DFT results

Q: What does DFT (PBEsol) give for Y6PtCu23Zn6(01-11) (space group P3m1, #156)?
A: The surface energy per unit area is 1.61 J m⁻².

Task: estimate the r²SCAN+D4 result for AlTiTe3Cl(0001) (space group P-3m1, #164).
Answer: surface energy per unit area 0.07 J m⁻²

Task: estimate the DFT (r2SCAN) result for the (10-10) surface of PtCu2Si3 (space group P63/mmc) (another cut) (remark: perhaps lowered by a distortion).
Answer: surface energy per unit area 0.67 J m⁻²

Q: What does DFT (r2SCAN) give for BeBCN3(310) (space group C2221, #20)?
A: The surface energy per unit area is 2.18 J m⁻².

Q: What does r²SCAN+D4 give for LuI2(0001) (space group P-3m1, #164)?
A: The surface energy per unit area is 0.10 J m⁻².

Task: estimate the r²SCAN+rVV10 result for Rb2GeCl4(203) (space group Pnma, #62).
Answer: surface energy per unit area 0.23 J m⁻²

Q: What does DFT (r2SCAN) give for the (211) surface of TiNiZn2 (space group Fm-3m) (no spin)?
A: The surface energy per unit area is 1.63 J m⁻².

Q: What does DFT (r2SCAN) give for the (100) surface of RbScO2 (space group Pna21) (remark: perhaps lowered by a distortion)?
A: The surface energy per unit area is 0.76 J m⁻².

Q: What does DFT (r2SCAN) give for Ba4LaSbSe4(110) (space group I4/m, #87)?
A: The surface energy per unit area is 0.46 J m⁻².

Task: estimate the r²SCAN+rVV10 result for a (211) slab of CsMgF3 (caesium magnesium fluoride) (space group Pm-3m, #221) (remark: may be polar).
Answer: surface energy per unit area 1.43 J m⁻²

Task: estimate the r²SCAN+D4 result for GeSi4H2(01-12) (space group P-3m1, #164).
Answer: surface energy per unit area 1.10 J m⁻²

Task: estimate the DFT (r2SCAN) result for ThNi2(10-12) (space group P6/mmm, #191) (NSP calculation).
Answer: surface energy per unit area 1.56 J m⁻²

Q: What does DFT (r2SCAN) give for La8LuSc7SbAsSe12S8Br2(001) (space group P1, #1)?
A: The surface energy per unit area is 0.63 J m⁻².

Q: What does r²SCAN+rVV10 give for Be4TeSe3(11-20) (space group R3m, #160)?
A: The surface energy per unit area is 0.58 J m⁻².

Task: estimate the DFT (r2SCAN) result for TiTa3Si2(001) (space group F222, #22).
Answer: surface energy per unit area 2.78 J m⁻²

Q: What does DFT (r2SCAN) give for Ba24HgHf5O36(100) (space group P-1, #2)?
A: The surface energy per unit area is 0.74 J m⁻².

Task: estimate the DFT (r2SCAN) result for Ti2Ir2SnTe(101) (space group I-42d, #122).
Answer: surface energy per unit area 1.74 J m⁻²

Q: What does DFT (r2SCAN) give for Al6Ge5(0001) (space group R-3c, #167)?
A: The surface energy per unit area is 0.79 J m⁻².

Q: What does r²SCAN+rVV10 give for K3SbO3(100) (space group P213, #198)?
A: The surface energy per unit area is 0.50 J m⁻².

Task: estimate the DFT (r2SCAN) result for the (301) surface of ZrWMo (space group Imma).
Answer: surface energy per unit area 3.10 J m⁻²

Task: estimate the r²SCAN+rVV10 result for the (112) surface of Ba4Bi5As2 (space group P2/m).
Answer: surface energy per unit area 0.51 J m⁻²

Q: What does r²SCAN+rVV10 give for Sr3Ca3RhPd2(0001) (space group P-62m, #189)?
A: The surface energy per unit area is 0.74 J m⁻².

Task: estimate the DFT (r2SCAN) result for TiPd3Cu2(10-10) (space group P-3m1, #164).
Answer: surface energy per unit area 1.79 J m⁻²

Q: What does r²SCAN+D4 give for GaTeBr(11-21) (space group P3m1, #156)?
A: The surface energy per unit area is 0.35 J m⁻².

Task: estimate the DFT (r2SCAN) result for Eu4WO7(100) (space group P21, #4) (remark: perhaps lowered by a distortion).
Answer: surface energy per unit area 0.88 J m⁻²

Task: estimate the DFT (r2SCAN) result for VSeS(01-15) (space group R3m, #160).
Answer: surface energy per unit area 0.31 J m⁻²

Q: What does DFT (r2SCAN) give for Na3BiO3(100) (space group I-43m, #217)?
A: The surface energy per unit area is 0.29 J m⁻².

Q: What does DFT (r2SCAN) give for NaNb3N4(01-13) (space group P-3m1, #164)?
A: The surface energy per unit area is 1.30 J m⁻².

Task: estimate the r²SCAN+rVV10 result for Sr2BeSb2(100) (space group I-42d, #122).
Answer: surface energy per unit area 0.63 J m⁻²

Task: estimate the DFT (r2SCAN) result for the (100) surface of Gd3AlO (space group Pm-3m).
Answer: surface energy per unit area 1.06 J m⁻²

Task: estimate the r²SCAN+rVV10 result for Tl3NdSe3(10-1) (space group P21/m, #11).
Answer: surface energy per unit area 0.27 J m⁻²

Q: What does DFT (r2SCAN) give for Na4MgWN4(010) (space group I222, #23)?
A: The surface energy per unit area is 0.67 J m⁻².